Crystal & Case & Method & Remark & Result \\
\hline
H$_{2}$O$_{2}$(ads) on clean Mo(110) & coverage 0.89 per nm², reacted: split into 2 × OH (on Mo), 1 O-O bond opened & r2SCAN+rVV10 & - & summed Bader charge over the original adsorbate atoms -1.34 e; ΔΦ$_{ads}$ -0.78 eV \\
monoclinic Hf$_{0.5}$Zr$_{0.5}$O$_{2}$, space group P21/c, doped with antimony (6.25% of cation sites) and containing 1.56% compensating oxygen vacancies & 0 GPa, Hf$_{15}$Zr$_{15}$Sb$_{2}$O$_{63}$ quasirandom supercell, single configuration & LDA & - & mean strain-clamped static permittivity, electronic plus ionic 19.6; lowest principal static κ at fixed strain 16.6; median principal value of the static relative permittivity tensor, constant strain 20.5; ε$_{max}$^S (static, largest principal value) 21.9 \\
(100)-oriented tetragonal HfO$_{2}$ film (P42/nmc) sandwiched between short-circuited titanium-terminated TiN(111) electrodes & 8 cation planes thick, clamped to the polar phase's lattice, pseudocubic indices, fourfold axis in the plane along the polar phase's long axis, rock-salt TiN strained to fit the film, abrupt single-domain model, at the narrower of its two interfaces & r2SCAN+rVV10 & not checked against measurements & interlayer spacing between the last cation layer of the film and the first electrode layer 2.64 Å; buckling Δz of the first electrode plane 0.25 Å; total Bader charge in the interface-side half of the electrode slab 6.05 e/nm²; mean O Bader charge (outermost O sites of the film) -1.41 e; maximum protrusion of film oxygen beyond the film's outermost cations 1.50 Å \\
bare (0001) face of ruthenium & reaction MoCl5 → MoCl4* + Cl* at a full inhibitor layer of aniline (bound by aniline → C6H6N* + ½ H2; 1.9 per nm²), 1.57 nm² supercell, gas pressure 10 Pa & transition-state theory on rev-vdW-DF2//r2SCAN+rVV10 & not checked against measurements; an unconfirmed saddle; its electronic state is in doubt; other bonds change too; the inhibitors move aside, over an unknown barrier; with estimated vibrations & log10(r$_{net}$ / s⁻¹) per site at 250 °C, competing reactions neglected 4.1; log10(r$_{net}$ / s⁻¹) per site at 400 °C, competing reactions neglected 4.1; log10(r$_{net}$ / s⁻¹) per site at 550 °C, competing reactions neglected 4.0 \\
Al in place of one Cu atom 2.5 Å below the Cu(110) surface & - & BEEF-vdW on rescaled rev-vdW-DF2 geometries & the same calculation in rev-vdW-DF2 missed its lab check on pure metals & substitutional energy of Al at the Cu site (μ_Al and μ_Cu from the pure solids) -0.66 eV; energy of segregation from the corresponding site 3.7 Å deep to this site (negative if favorable) -0.02 eV \\
reaction of RuOF$_{4}$ with N$_{2}$H$_{4}$ to form RuO(NH$_{2}$NH)F$_{3}$ and HF in the gas phase & - & transition-state theory with Eckart tunneling on PW6B95-D3(BJ)//ωB97X-D3(BJ) & the same calculation in ωB97M-V missed its lab check on rates; in ωB97M-V at 300 °C it's limited by collisions, so only an upper bound; overstated, as the saddle lies below the reactants & common logarithm of the high-pressure limiting rate coefficient in cm³ molecule⁻¹ s⁻¹ at 100 °C -9.4; common logarithm of the high-pressure limiting rate coefficient in cm³ molecule⁻¹ s⁻¹ at 200 °C -9.3; common logarithm of the high-pressure limiting rate coefficient in cm³ molecule⁻¹ s⁻¹ at 300 °C -9.3; common logarithm of the high-pressure limiting rate coefficient in cm³ molecule⁻¹ s⁻¹ at 400 °C -9.4 \\
acetylacetone (enol) adsorbed on α-cristobalite SiO2(101) with 2.4 OSiMe3 and 2.4 OH per nm² & molecular adsorption, coverage 0.61 nm⁻² & HSE06-D3//r2SCAN+rVV10 & not checked against measurements; distant slab atoms move, so it may depend on the cell's size; one of several forms of this termination; at best metastable, as a reacted form is lower in r2SCAN+rVV10 & adsorption energy (negative if bound) -0.71 eV \\
gas-phase oxidative addition Ir(C2H4)Cp + CH3OH → IrH(C2H4)(CH3O)Cp & - & PW6B95-D3(BJ)//ωB97X-D3(BJ) & the same calculation in ωB97M-V missed its lab check on activation energies & ΔH‡(298 K) relative to separated reactants on the singlet surface -3.1 kJ/mol \\
Si(001) 2×1 surface without co-adsorbates & reaction AsH* → As* + H* (decomposition of an adsorbed fragment; the group's H moves to a surface Si atom that is two bonds from its site) bridging the two atoms of one dimer (Si and Si), A = 2.36 nm² per surface cell & HSE06-D3(BJ)//r2SCAN+rVV10 & r2SCAN+rVV10 missed its lab check on barriers; a spin crossing wasn't calculated; its electronic state is in doubt; the path was followed in a higher electronic state & E$_{a}$,rev 1.09 eV \\
the gas-phase dissociative electron attachment e⁻ + C2H6 → CH3⁻ + CH3 & parent molecule: ethane & B2GP-PLYP-D3(BJ)//ωB97X-D3(BJ) & not checked against measurements & thermodynamic energy threshold E$_{thr}$ at 0 K 3.75 eV \\
metal-insulator-metal stack of amorphous HfO$_{2}$ and amorphous SiO$_{2}$ with TiN(001) electrodes (oxygen excess of 1.7 nm⁻²) & Ti atom (bonded to 4 N at 1.98 to 2.11 Å and 1 O at 2.22 Å; 3.4 Å from the defect's centre; in the electrode's outer plane against the amorphous HfO2) at Al on N's site (2.3 Å into the amorphous HfO2 from the electrode's outer plane) in a stack & r²SCAN & one small model of the interface; includes a wider rearrangement of the stack; atoms move off their sites & Bader charge on Ti in the ground state 1.66 e \\
gas-phase ion-pair formation e⁻ + Zr(CH2tBu)Cl3 → ZrCl3⁻ + CH2tBu⁺ (rearranged) + e⁻ & - & B2GP-PLYP-D3(BJ)//ωB97X-D3(BJ) & not checked against measurements; a ground state's spin is unsure; spin-contaminated & thermodynamic energy threshold E$_{thr}$ at 0 K 8.11 eV \\